Computed values

Within vdW-DF, Rh_Co (16-fold site) in Co₅Hf [#216] (1 in 20) is found to have a density of states within about 0.4 eV of the Fermi energy of 1.349 states/eV per atom, a spin polarization near the Fermi level of -65.86 %, a total spin moment per cell of 25.46 μB and a max. atomic spin moment ms of 1.596 μB.

CoHf₂N₂ (001) [#139] (11.6 Å film) was studied in DFT (r2SCAN) (remark: doubtful: the cells may be in different spin or electronic states, so their differences needn't come from the stated change), where its workfunction equals 2.67 eV.